compound, symmetry, system, method, remark, result
AlCl3, -, sheet, r2SCAN meta-GGA, doubtful, harmonic average of the effective mass of holes over crystal directions 1.924 mₑ
FeNiB2, "Pmc21, no. 26", +2.25% biaxial strain in the (001) plane, DFT (PBEsol), -, cell volume per atom 7.9 Å3/atom
NbAl2, "I4/mmm, no. 139", at 9 GPa, WC, -, DOS within ~0.2 eV of EF 0.667 states/eV per atom; ⟨vF⟩ 4.734 10⁵ m/s
In2NAs, "R3m, no. 160", -, DFT (PBEsol), -, DOS within ~0.2 eV of EF 0.186 states/eV per atom; ⟨vF⟩ 3.812 10⁵ m/s
In3Ga2AlP6, "Cm, no. 8", -, DFT (PBEsol), -, effective mass of electrons 0.11 mₑ
ScInSn, "F-43m, no. 216", on the lattice of ScAuSn, PET-MAD-S 1.6 (machine-learned potential), -, single-crystal elastic constant C11 90.77 GPa; single-crystal elastic constant C12 118.6 GPa; single-crystal elastic constant C44 -14.78 GPa
Pt3Ni2Ge2Si3, "Cmmm, no. 65", -, PBE+D3(BJ), -, DOS within ~0.2 eV of EF 0.410 states/eV per atom
HfZr3O8, P-4m2, -1.5% biaxial strain in the (001) plane, PET-OMat-S (machine-learned potential), -, cell volume per atom 11.2 Å3/atom